{"compound": "GaAl4P4As", "space_group": "Imm2", "system": "(100) surface, 3.9 Å film", "method": "hybrid DFT (HSE06)", "ionisation energy [eV]": 6.4}
{"compound": "Ca₂SnTe₃ (112̄0) surface", "space_group": "P3̄m1, No. 164", "system": "4.5 Å slab", "method": "DFT (PBEsol)", "ionisation energy [eV]": 4.8}
{"compound": "Pb₃Se₄Sn (100) surface", "space_group": "I4/mmm, No. 139", "system": "15.2 Å slab", "method": "HISS", "ionisation energy [eV]": 4.4}
{"compound": "ferrous niobate (010) surface", "space_group": "C2/m, No. 12", "system": "7.5 Å slab", "method": "HSEsol", "ionisation energy [eV]": 5.5}
{"compound": "Sb₂SeTe₂", "space_group": "P1̄, No. 2", "system": "isolated sheet, 2 layers thick", "method": "HSE06+D3", "ionisation energy [eV]": 5.1}
{"compound": "zinc telluride (010) surface", "space_group": "Pmmn, No. 59", "system": "13.2 Å slab", "method": "hybrid DFT (HSE06)", "ionisation energy [eV]": 5.6, "lab value": "ZnTe (cubic): ionisation energy = 5.76 eV (298 K, photoelectric threshold)"}
{"compound": "Pb₃S₂Se (010) surface", "space_group": "C2/c, No. 15", "system": "12.7 Å slab", "method": "DFT (r2SCAN)", "ionisation energy [eV]": 4.8}
{"compound": "Al₂NP (112̄0) surface", "space_group": "R3m, No. 160", "system": "3.5 Å slab", "method": "DFT (r2SCAN)", "ionisation energy [eV]": 6.1}
{"compound": "BaMgO₂ (010) surface", "space_group": "Pnma, No. 62", "system": "6.9 Å slab", "method": "DFT-LDA", "remark": "doubtful: the cells may differ in a second way, such as a distortion that only some of them made, so their differences needn't come from the stated change", "ionisation energy [eV]": 4.5}
{"compound": "In2AlN2As", "space_group": "Imm2", "system": "(100) surface, 7.3 Å film", "method": "hybrid DFT (HSE06)", "ionisation energy [eV]": 5.8}
{"compound": "Ga₂O₇V₂ (110) surface", "space_group": "C2/m, No. 12", "system": "14.6 Å slab", "method": "SCAN+rVV10", "ionisation energy [eV]": 4.7}
{"compound": "CsF₆HgNa (112̄0) surface", "space_group": "P312, No. 149", "system": "8.9 Å slab", "method": "hybrid DFT (HSE06)", "remark": "doubtful: this k-mesh is coarse for a metal", "ionisation energy [eV]": 8.2}
{"compound": "BiInSe3", "space_group": "Pnma", "system": "(010) surface, 4.1 Å film", "method": "HSE12s", "ionisation energy [eV]": 6.6}
{"compound": "In₂SeSn (110) surface", "space_group": "I4̄2d, No. 122", "system": "9.0 Å slab", "method": "SCAN", "ionisation energy [eV]": 4.7}
{"compound": "HfI₆Na₂", "space_group": "R3̄, No. 148", "system": "isolated sheet, 2 layers thick", "method": "mBEEF", "ionisation energy [eV]": 7.1}
{"compound": "Cs3K2AuAs2", "space_group": "R-3m", "system": "(11-20) surface, 8.9 Å film", "method": "DFT (PBEsol)", "ionisation energy [eV]": 2.3}